{"compound": "the reaction CH3CHCHC(CH3)O* → CH3CCHC(CH3)O* + H* on Al/Cu-terminated θ-CuAl2(101)", "method": "rev-vdW-DF2", "C-H distance in the transition state (breaking bond) [Å]": 1.86, "magnitude of the transition state's imaginary frequency (rigid slab) [cm-1]": 837, "net Bader charge on the adsorbate in the transition state [e]": -1.72, "zero-point correction to the forward barrier [eV]": -0.19}
{"compound": "the reaction cyclo[CH2CH2CH2CHCHCH]* → chd* + H* on Al/Ru-terminated RuAl(110)", "system": "chd: 1,3-cyclohexadiene", "method": "rev-vdW-DF2", "C-H distance in the transition state (breaking bond) [Å]": 1.50, "magnitude of the transition state's imaginary frequency (rigid slab) [cm-1]": 684, "net Bader charge on the adsorbate in the transition state [e]": -0.51, "zero-point correction to the forward barrier [eV]": -0.10}
{"compound": "reaction TiCpCl3* → Ti(cyclo[CCHCHCHCH])Cl3* + H* on Al-terminated γ-TiAl(110) precovered with 7.3 Cl per nm²", "system": "slab cell with a surface area of 1.37 nm²", "method": "rev-vdW-DF2", "remark": "the surface itself rearranges; counts from the reactant's rearranged layer; the top may be too high, as its layer is in a higher form than the reactant's; the search may have missed a lower arrangement of the layer; may include a further rebuilding of the surface; the layer is metastable", "C-H distance in the transition state (breaking bond) [Å]": 1.41, "magnitude of the transition state's imaginary frequency (rigid slab) [cm-1]": 1110, "net Bader charge on the adsorbate in the transition state [e]": -1.49, "zero-point correction to the forward barrier [eV]": -0.20}
{"compound": "reaction (Cp)* → cyclo[CCHCHCHCH]* + H* on Si-terminated hexagonal MoSi2(10-11)", "method": "rev-vdW-DF2", "C-H distance in the transition state (breaking bond) [Å]": 1.60, "magnitude of the transition state's imaginary frequency (rigid slab) [cm-1]": 1104, "net Bader charge on the adsorbate in the transition state [e]": -1.49, "zero-point correction to the forward barrier [eV]": -0.16}
{"compound": "reaction Mo((CH3)3CN)2(N(CH3)2)2* → Mo(CH3C(CH2)(CH3)N)((CH3)3CN)(N(CH3)2)2* + H* on Mo(321) precovered with 7.8 H per nm²", "system": "slab cell with a surface area of 1.67 nm²", "method": "rev-vdW-DF2", "C-H distance in the transition state (breaking bond) [Å]": 1.53, "magnitude of the transition state's imaginary frequency (rigid slab) [cm-1]": 1048, "net Bader charge on the adsorbate in the transition state [e]": -1.67, "zero-point correction to the forward barrier [eV]": -0.14}
{"compound": "C2H5(ads) → CH3CH(ads) + H(ads) on the Rh(100) surface", "method": "rev-vdW-DF2", "C-H distance in the transition state (breaking bond) [Å]": 1.60, "magnitude of the transition state's imaginary frequency (rigid slab) [cm-1]": 760, "net Bader charge on the adsorbate in the transition state [e]": -0.12, "zero-point correction to the forward barrier [eV]": -0.11}
{"compound": "the reaction Ir(C2H4)2(acac)* → Ir(CH3C(O)CC(CH3)O)(C2H4)2* + H* on Ir(211) precovered with 2.2 Si per nm²", "system": "1.82 nm² cell, acac: acetylacetonate", "method": "rev-vdW-DF2", "C-H distance in the transition state (breaking bond) [Å]": 1.46, "magnitude of the transition state's imaginary frequency (rigid slab) [cm-1]": 740, "net Bader charge on the adsorbate in the transition state [e]": -0.91, "zero-point correction to the forward barrier [eV]": -0.16}
{"compound": "the reaction Pt(MeCp)(CH3)3* + O* → Pt(cyclo[C(CH2)CHCHCHCH])(CH3)3* + OH* on Pt(111)", "method": "rev-vdW-DF2", "C-H distance in the transition state (breaking bond) [Å]": 1.37, "H-O distance in the transition state (forming bond) [Å]": 1.21, "magnitude of the transition state's imaginary frequency (rigid slab) [cm-1]": 1090, "net Bader charge on the adsorbate in the transition state [e]": -0.26, "zero-point correction to the forward barrier [eV]": -0.12}